## Ta$_{6}$SeS [Pm$\bar{3}$, cubic]
r²SCAN+SOC results
E$_{f}$: 0.03 eV per atom

## langasite-type Ca$_{3}$Ga$_{3}$Si$_{2}$TaO$_{14}$
DFT (LDA) results
remark: doubtful: it includes the strain energy of another functional's geometry
E$_{f}$: -3.02 eV per atom

## Ta$_{3}$Ir$_{6}$CuAu$_{2}$ [Immm, orthorhombic]
DFT (r2SCAN) results
E$_{f}$: -0.40 eV per atom

## PdMn$_{3}$B$_{2}$ [Fmm2, orthorhombic]
DFT (r2SCAN) results
E$_{f}$: -0.15 eV per atom

## NbIr$_{2}$Cu [I4/mmm, tetragonal]
PET-OMat-S (machine-learned potential) results
E$_{f}$: -0.36 eV per atom

## Pb$_{4}$MgS$_{5}$ [R$\bar{3}$m, rhombohedral]
DFT (PBEsol) results
E$_{f}$: -0.71 eV per atom

## Nb$_{2}$VMn$_{3}$Al$_{6}$ [Imm2, orthorhombic]
MACE-MPA-0 (machine-learned potential) results
E$_{f}$: -0.21 eV per atom

## Sr$_{3}$CaS$_{4}$ [Pm$\bar{3}$m, cubic]
MACE-MPA-0 (machine-learned potential) results
E$_{f}$: -2.14 eV per atom

## LaBiGa$_{2}$O$_{6}$ [R3, rhombohedral]
DFT (PBEsol) results
E$_{f}$: -2.16 eV per atom

## MgRh5 [P-62m]
SevenNet-l3i5 (machine-learned potential) results
E$_{f}$: -0.18 eV per atom

## Cs$_{2}$NaLuF$_{6}$ [Fm$\bar{3}$m, cubic]
r²SCAN+SOC results
E$_{f}$: -3.59 eV per atom

## SiGeBi$_{2}$Se$_{6}$ [P31m, trigonal]
optPBE-vdW results
E$_{f}$: -0.38 eV per atom